Simulation summary

Calculations on FeNiGaAl (Pmmm) with DFT-r2SCAN yield a field gradient Vzz (Ga) of -3.85 ×10²¹ V/m², a field gradient's asymmetry (Ga) of 0.27, a quadrupole coupling size (Ga) of 15.9 MHz, a highest NQR line (Ga) of 8.04 MHz, a field gradient Vzz (Al) of 1.04 ×10²¹ V/m² and a field gradient's asymmetry (Al) of 0.05.

Calculations on HoTi₂Ga₄ (#139) with DFT-r2SCAN yield a nearest neighbours (Ga–Ga) of 2.59 Å, a nearest neighbours (Ti–Ti) of 2.77 Å and a nearest neighbours (Ho–Ga) of 2.87 Å.

Calculations on Y₆BiAs₃S₂ (#12) with DFT-r2SCAN yield an electrons per atom (filled shells, Y 4d) of 2.0, an electrons per atom (filled shells, Bi 6s) of 1.5, a band centre from the Fermi level (filled shells, Bi 6s) of -11.37 eV, an electrons per atom (filled shells, Bi 6p) of 3.8, a band centre from the Fermi level (filled shells, Bi 6p) of -2.69 eV and an electrons per atom (filled shells, As 4s) of 1.5.

Calculations on Nb₈C₂N (#12) with DFT-r2SCAN yield a states at the Fermi level per eV per atom of its element (Nb 4d) of 0.62, a states at the Fermi level per eV per atom of its element (C 2p) of 0.081 and a states at the Fermi level per eV per atom of its element (N 2p) of 0.071.

Calculations on Ce3YN4 (Cmmm) with DFT-r2SCAN yield a magnetisation of 0.18 T and a spin polarisation at Fermi level of 72 %.

With DFT-r2SCAN, we obtain for V₃Ru₄Ge (#166) a unscreened plasma energy of free electrons of 3.05 eV, a least unscreened plasma energy over polarisations of 2.18 eV, a lowest plasmon of 18.05 eV, a sunlight absorbed by an opaque piece of 39 %, a daylight through a 10 nm film of 9 % and a width of hyperbolic range of 0.00 eV.

Calculations on IrCuSn2 (P-3m1) with DFT-r2SCAN yield a volume of 19.2 Å³/atom.

Calculations on Cs₂Hg(NO₃)₂ (#12) with DFT-r2SCAN yield a distance to the next valence band of 0.22 eV.

With DFT-r2SCAN, we obtain for Sc₄TiCo₅ (#123) a resistivity times mean free path along worst axis of 21.6 ×10⁻¹⁶ Ω m² and a spin polarisation of current of 51 %.

Calculations on CsMg₂Hg₂As₃ (#115) with r2SCAN+rVV10 yield a distance to the next valence band of 0.00 eV.

With DFT-r2SCAN, we obtain for Sr₂Pt₄Sn₃As (#115) a mean Bader basin volume (Sr) of 19.0 Å³, a mean Bader basin volume (Pt) of 26.3 Å³, a mean Bader basin volume (Sn) of 20.7 Å³ and a mean Bader basin volume (As) of 20.7 Å³.

With DFT-r2SCAN, we obtain for Na₂GdIO₆ (#14) a sizes of spin moments (with spin-orbit coupling, Gd) of 6.81 μB.